DFT results

monoclinic ordered Sn$_{0.25}$Ge$_{0.5}$Si$_{0.25}$O$_2$ in #5
functional: SevenNet-0 (machine-learned potential)
enthalpy of formation: -1.88 eV per atom

trigonal CrZr$_2$Ta$_3$N$_6$ in #156
functional: PBEsol
enthalpy of formation: -1.14 eV per atom

cubic SnAgLi$_2$ in #216
functional: r²SCAN
remark: doubtful: it includes the strain energy of another functional's geometry
enthalpy of formation: -0.37 eV per atom

orthorhombic BiNaSTe in #25
functional: PET-OMAD-S (machine-learned potential)
enthalpy of formation: -0.51 eV per atom

PbSnSb2 in R3m
functional: PBE+D3
enthalpy of formation: 0.12 eV per atom

trigonal Sc$_2$Ge$_2$Te$_5$ in #156, P3m1 ordering, 29% unlike pairs
functional: PET-MAD-S 1.6 (machine-learned potential)
remark: doubtful: it includes the strain energy of another functional's geometry
enthalpy of formation: -0.74 eV per atom

tetragonal SnCa$_4$As in #107
functional: MACE-MPA-0 (machine-learned potential)
enthalpy of formation: -0.73 eV per atom

orthorhombic ordered GaTe$_{0.5}$S$_{0.5}$ in #46
functional: PBE
enthalpy of formation: -0.33 eV per atom

CdSnO2 in P21/m
functional: rev-vdW-DF2
enthalpy of formation: -1.22 eV per atom

orthorhombic ordered CsPbCl$_{1.5}$Br$_{1.5}$ in #25
functional: PBEsol
enthalpy of formation: -1.47 eV per atom

trigonal Ga$_2$BiLuO$_6$ in #164
functional: revPBE
remark: doubtful: it includes the strain energy of another functional's geometry
enthalpy of formation: -1.83 eV per atom

orthorhombic InCdScO$_4$ in #74
functional: LDA
remark: doubtful: it includes the strain energy of another functional's geometry
enthalpy of formation: -2.48 eV per atom